Computed values

the hydrogen–cesium neutral-atom pair in isolation (lowest electronic state found, relative to the separate atoms) was studied in scalar-relativistic MP2 (remark: not checked against measurements; less sure, as one determinant describes the pair poorly), where its interaction energy at a separation of 0.3 Å equals 497.7 eV.
Within scalar-relativistic LDA, the magnesium–zinc neutral-atom pair in isolation (lowest electronic state found, relative to the separate atoms) (remark: not checked against measurements) is found to have an interaction energy at a separation of 1.8 Å of 3.555 eV, an interaction energy at a separation of 2 Å of 1.733 eV, an interaction energy at a separation of 2.2 Å of 0.742 eV, an interaction energy at a separation of 2.4 Å of 0.217 eV, an interaction energy at a separation of 2.6 Å of -0.046 eV and an interaction energy at a separation of 2.8 Å of -0.165 eV.